Simulation summary

According to RPBE//rev-vdW-DF2, CH3OH adsorbed on Rh(211) precovered with 1.7 (EtCp) per nm² (1.78 nm² cell) (remark: the same calculation in rev-vdW-DF2 missed its lab check on clean surfaces) has a ΔE_ads (negative for stable adsorption) of -0.03 eV.